DFT results

Q: What does BEEF-vdW + harmonic transition-state theory on rescaled rev-vdW-DF2 geometries and vibrations give for inward diffusion of B at the TiN(100) surface (from the most stable adsorbed state of B to its most stable absorbed state at depth ≤ 2.15 Å, at 1.4 atoms/nm²) (remark: not checked against measurements; magnetic, but relaxed without spin; the highest saddle may be that of a move along the surface; the saddle leads to a state with a displaced host atom)?
A: The log₁₀(k/s⁻¹) at 200 °C is -13.4, the log₁₀(k/s⁻¹) at 300 °C is -8.9 and the log₁₀(k/s⁻¹) at 400 °C is -5.8.

Q: What does HSE give for Re substituting for Ca in CaF2 in Fm-3m, no. 225 (Δμ_i = 0 for all elements, relative to the elemental phases) (remark: a hybrid suits this metal reservoir poorly; not checked against measurements)?
A: The defect formation enthalpy with the Fermi energy at midgap is 9.06 eV, the thermodynamically stable charge state at E_F = E_VBM + E_g/2 is 1 e, the charge-state +4 formation energy (E_F at the VB maximum) is -4.61 eV, the charge-state +3 formation energy (E_F at the VB maximum) is -3.69 eV, the charge-state +2 formation energy (E_F at the VB maximum) is -0.36 eV and the charge-state +1 formation energy (E_F at the VB maximum) is 4.34 eV.

Task: estimate the r2SCAN+rVV10 result for the etch step (*O)2Si(OH)2 + H2O(g) + H2O(g) → (*O)Si(OH)3 + *OH + H2O(g) (H2O breaking the Si-O back bond, with a second H2O as the proton's relay) on amorphous SiO2 with 4.1 OH per nm² (at a site where one Si atom starts bonded to O at 1.60, O at 1.63, O at 1.64, O at 1.64 Å, 1.45 nm² cell) (remark: one patch of a glass that a learned potential made; one site of one small amorphous model; the surface is metastable, as it has a lower form).
Answer: equilibrium length of the newly formed Si-O bond in the optimized product structure 1.64 Å and equilibrium length of the newly formed O-H bond in the optimized product structure 0.96 Å

Q: What does RPBE//r2SCAN+rVV10 give for the reaction N-H* + SiCl4 → N-SiCl3* + HCl (first ligand exchange) on AlN(10-10) with NH2 on every surface Al and H on every surface N, one per atom (lateral cell area of 0.93 nm²) (remark: r2SCAN+rVV10 missed its lab check on barriers; the saddle may be that of another motion)?
A: The activation barrier from the adsorbed state is 0.44 eV, the E_TS − E(separated reactants) is 1.03 eV, the reverse barrier from an intermediate is 0.49 eV and the max(E_j − E_i) over all states i and later states j of the reaction path, including the desorbed state is 1.03 eV.

Q: What does B3LYP-D4/C-PCM give for the third intermediate in the aqueous cleavage of the Si-N bond of SiF3-NHSiF3 (a cluster model of silicon nitride) by water (3 further explicit waters, in pure water, associative path; at this point: adduct)?
A: The Si(central)–N(leaving) bond length is 2.039 Å, the Si-O bond length (entering group) is 1.638 Å and the angle between the newly bound group and the leaving group at the reaction center is 84 degrees.

Q: What does ωB97M-V/SMD//B3LYP-D4 give for the first transition state in the aqueous cleavage of the In-O bond of InF2(H2O)-OIn(OH)2(H2O) (a cluster model of In2O3) by H3PO4 (3 further explicit waters, etchant at 1 mol/L, a path on which the metal first binds the new group; at this point: In-O forms)?
A: The Wiberg bond order (WBO) of the indium–oxygen bond to the leaving group is 0.43, the IAO charge on the central In atom is 1.68 e, the partial charge on the leaving oxygen from intrinsic atomic orbital analysis is -0.88 e and the In-O Wiberg bond order (forming bond) is 0.08.

Task: estimate the RPBE on rescaled r2SCAN geometries result for P at a vacancy trap on the Al sublattice of AlNi3 in Pm-3m, no. 221 (P adjacent to 12 Ni, relative to the defect-free crystal and gas-phase P2, pure Al as reservoir for the removed Al) (remark: not checked against measurements; run without spin, though r2SCAN would give the crystal moments).
Answer: E_sol (no ZPE) -0.06 eV and solution energy E_sol with r²SCAN ZPE -0.06 eV

Task: estimate the r2SCAN+rVV10 result for a slab model of the orthorhombic Pbcn Hf0.5Zr0.5O2 (011) surface (free-standing, 8 cation layers) (indices in the a, b, c = 4.9, 5.7, 5.2 Å setting, Hf/Zr alternating plane by plane, after adsorption of 2 H2O per side per 38 Å² cell) (remark: this method missed its lab check; it may have no barrier to the lower form; only metastable).
Answer: surface energy (mean of both faces, relative to the crystal and free H2O at 0 K) 0.4 J/m^2 and adsorption energy per H2O relative to the bare film (negative if favorable) -1.793 eV

Q: What does detailed balance with unit sticking on r2SCAN+rVV10//rev-vdW-DF2 give for the H2O adsorbate on the Hf/N-terminated HfN(100) facet (remark: the same calculation in rev-vdW-DF2 missed its lab check on binding energies)?
A: The log10 of the rate constant for desorption in s⁻¹ at 200 °C is 6.0, the log10 of the rate constant for desorption in s⁻¹ at 300 °C is 7.5 and the log10 of the rate constant for desorption in s⁻¹ at 400 °C is 8.5.

Task: estimate the rev-vdW-DF2 result for the decomposition of surface-bound NH2 to surface-bound NH and hydrogen adatom on Ir(100).
Answer: r(N···H) of the scissile bond in the transition structure 1.49 Å, transition-state imaginary-mode wavenumber with immobile slab atoms, sign dropped 1363 1/cm, total net Bader charge of the adsorbed species in the TS geometry -0.42 e and E_ZPE(TS) − E_ZPE(IS) -0.26 eV

Q: What does transition-state theory with Eckart tunneling on PBE0-D3(BJ)//ωB97X-D3(BJ) give for the gas-phase protolysis Ti(CH3)2Cp2 + HCOOH → Ti(HCOO)(CH3)Cp2 + CH4 (remark: the same calculation in ωB97M-V missed its lab check on rates)?
A: The decadic logarithm of the reaction rate constant in cm³ per molecule per second at 100 °C in the high-pressure limit is -18.6, the decadic logarithm of the reaction rate constant in cm³ per molecule per second at 200 °C in the high-pressure limit is -17.9, the decadic logarithm of the reaction rate constant in cm³ per molecule per second at 300 °C in the high-pressure limit is -17.4 and the decadic logarithm of the reaction rate constant in cm³ per molecule per second at 400 °C in the high-pressure limit is -17.1.

Q: What does harmonic transition-state theory on rev-vdW-DF2 give for Cp abstraction from adsorbed AlCpCl2, giving adsorbed AlCl2 and adsorbed Cp, on Al/Ru-terminated RuAl(110) (remark: this method missed its lab check on barriers)?
A: The log10 of the reactive sticking coefficient at 300 °C is 0.0.

Q: What does rev-vdW-DF2//r2SCAN+rVV10 give for the reaction O-H* + Hf(NMe2)4 → O-Hf(NMe2)3* + HNMe2 (first ligand exchange) on amorphous InGaZnO4 surface with an OH density of 6.9 nm⁻² (lateral cell area of 1.16 nm²) (remark: r2SCAN+rVV10 missed its lab check on barriers; a barrierless path may exist; a higher saddle may lie on the way; a lower path may exist; one patch of a glass that a learned potential made; the path ends above the lowest product, and the step's own rise may be far lower)?
A: The max(E_j − E_i) over all states i and later states j of the reaction path, including the desorbed state is 0.81 eV.

Task: estimate the HSE result for an O vacancy near the interface of orthorhombic Hf0.5Zr0.5O2(100) on amorphous SiO2 (1.9 Å into the amorphous SiO2 from interface 1) (remark: one site in one model; shallow levels aren't counted; the defect moves or rebonds away from this site; a nearby site is lower; a lower state of another sort isn't counted).
Answer: lowest-energy charge state with the Fermi level at the valence-band maximum of orthorhombic Hf0.5Zr0.5O2 2 e and lowest-energy charge state with the Fermi level at the conduction-band minimum of orthorhombic Hf0.5Zr0.5O2 0.00 e

Q: What does r2SCAN with HSE06 band edges give for Ir substituting for Nb in ferroelectric NbLiO3 (Δμ_i = 0 for all elements, relative to the elemental phases) (remark: not checked against measurements)?
A: The defect formation enthalpy with the Fermi energy at midgap is 8.35 eV and the thermodynamically stable charge state at E_F = E_VBM + E_g/2 is 0.00 e.

Task: estimate the rev-vdW-DF2 result for the band of the bend of OH bonded to two Al (the 2nd highest in wavenumber of 3 such; one mode per cell) at the reacting site before the step O-H* + HfCl4 → O-HfCl3* + HCl on a-Al2O3 (7.2 OH/nm²) (A_cell = 1.1 nm²) (remark: not checked against measurements; one small patch, and a learned potential made the glass; other bonds also changed, which the equation doesn't show).
Answer: per-cell infrared absorption intensity for light polarized normal to the surface 41 km/mol

Q: What does transition-state theory on r2SCAN+rVV10 give for one NH3 molecule in TiSi2O6 in non-crystalline form (at one cell's bottleneck, in a ring of 5 Ti, 7 Si and 12 O atoms, centred 1.95 Å from the nearest atom of the undisturbed glass, closest contact H to O 2.20 Å) (remark: not checked against measurements; a learned potential made the glass; may hold only below about 10^-7 Pa; a lower path may be missing; uncertain by an order of magnitude or more; a real film may be far more permeable)?
A: The log10(P in mol/m/s/Pa) for the given cell, dilute-gas regime, 25 °C is -17.4.

Task: estimate the PBE0-D3(BJ)//ωB97X-D3(BJ) result for the gas-phase dissociative ionization e⁻ + Zr(NHtBu)(OMe)3 → Zr(NHtBu)(OMe)2 + OCH3⁺ (rearranged) + 2 e⁻ (remark: not checked against measurements).
Answer: thermochemical threshold E_th(0 K) 12.02 eV

Q: What does r²SCAN give for Pbcn-phase Hf0.75Zr0.25O2 with Sc substituting 12.5% of the cations, compensated by O vacancies at 3.12% of O sites (cell and ions relaxed to zero stress, single Hf21Zr7Sc4O62 SQS cell) (remark: not checked against measurements)?
A: The relative energy with respect to the ferroelectric Pca2_1 phase is 59.2 meV per formula unit.

Task: estimate the r2SCAN molecular dynamics result for the recoil ejection of SiI from the surface of H-terminated Si(100)-(2×1) (initially one H per dimer atom) with 0.8 H atoms per nm² replaced by I (single trajectory, recoil energy 33.0 eV, whole SiI group kicked along the outward surface normal, 3 Si–Si bonds to the surface, group's Si atom 2.29 Å below the topmost atom, 1.18 nm² cell, 0 K).
Answer: perpendicular kinetic energy E_⊥ of SiI at 8.33 fs 32.02 eV, perpendicular kinetic energy E_⊥ of SiI at 16.8 fs 29.87 eV, perpendicular kinetic energy E_⊥ of SiI at 25.36 fs 27.76 eV, perpendicular kinetic energy E_⊥ of SiI at 34.02 fs 26.39 eV, perpendicular kinetic energy E_⊥ of SiI at 42.8 fs 25.40 eV and perpendicular kinetic energy E_⊥ of SiI at 51.72 fs 24.54 eV

Task: estimate the PBEsol on r2SCAN geometries result for vacancy-assisted Ag migration in Hf in P6_3/mmc, no. 194 (on the Hf sublattice, in a pair with one Hf vacancy) (remark: the same calculation in r2SCAN missed its lab check on differences between solutes).
Answer: activation energy of diffusion with equilibrium vacancies 3.13 eV and activation energy of diffusion at a fixed vacancy concentration 0.78 eV

Task: estimate the r2SCAN+rVV10 result for a surface Zn atom (bonded to O and 2 F, and to F of the adsorbate; 0.8 Å below the adsorbate-free surface's top heavy atom) beside reacted F2 (split into 2 × F (on Zn)) on fluorinated wurtzite ZnO(10-10) with 11.9 F per nm² (adsorbed at a surface density of 0.75 × 10¹⁴ per cm²) (remark: the surface is metastable, as it has a lower form; other products may be lower).
Answer: bond distance R(Zn–O) 1.87 Å, minimum Zn–F bond length 1.93 Å, distance from Zn to its farthest bonded F neighbor 1.94 Å and Zn–F(ads) bond length 2.01 Å

Q: What does DFT-LDA give for Pca2₁ ZrO2 with La on 12.5% and Mo on 6.25% of the cation sites (cell and ions relaxed to zero stress, single Zr26La4Mo2O64 SQS cell) (remark: not checked against measurements)?
A: The mean electronic dielectric constant is 5.64.

Task: estimate the r²SCAN result for H interstitial in amorphous In-Ga-Mg-O (In:Ga:Mg = 1:1:1) (remark: a learned potential made the glass; not checked against measurements).
Answer: σ(E_m,min) over sites, proton hop to another O, q = +1 0.29 eV